Simulation summary

## AuSr5P in P2_1/m
r2SCAN results
computed band gap Eg: 0.00 eV